A C atom (bonded to 3 H and N; C-N 1.44 Å; one of 7 alike) of intact adsorbed Sn(NMe2)4 on clean m-HfO₂(1̄11) (0.76 nm⁻² coverage) was studied in r2SCAN+rVV10, where its shortest bond length C-H equals 1.09 Å, its longest bond length C-H equals 1.11 Å and its height above the adsorbate-free surface's top heavy atom equals 2.1 Å.

Within r2SCAN+rVV10, a C atom (in C5H14NOSn; bonded to 3 H and C; one of 2 alike) of the adsorbed product of the step O-Sn(iPr)(NMe2)2* + H2O → O-Sn(iPr)(NMe2)(OH)* + HNMe2 (earlier: Sn(iPr)(NMe2)3 binds at O-H and loses NMe2 as HNMe2) on hydroxylated wurtzite ZnO(0001) (5.6 bridging OH/nm²) (0.92 nm⁻² coverage) (remark: the slab has an unscreened polarization field; the product may have lower forms) is found to have a shortest bond length C-H of 1.09 Å, a longest bond length C-H of 1.10 Å, a bond length C-C of 1.53 Å and a height above the adsorbate-free surface's top heavy atom of 4.0 Å.

Within r2SCAN+rVV10, a C atom (bonded to 3 H and Al; C-Al 1.98 Å) of intact adsorbed AlMe2(OiPr) on ZrO₂(1̄11) (monoclinic, hydroxylated, bridging OH at 4.5 nm⁻²) (0.75 nm⁻² coverage) (remark: a bond of the surface opens) is found to have a shortest bond length C-H of 1.09 Å, a longest bond length C-H of 1.10 Å and a height above the adsorbate-free surface's top heavy atom of 3.2 Å.

Within r2SCAN+rVV10, a C atom (bonded to 2 H, O and C; one of 4 alike) of intact adsorbed Si(OEt)4 on MgO(100) (clean surface) (0.71 nm⁻² coverage) is found to have a shortest bond length C-H of 1.09 Å, a longest bond length C-H of 1.10 Å, a bond length C-O of 1.43 Å, a bond length C-C of 1.51 Å and a height above the adsorbate-free surface's top heavy atom of 3.0 Å.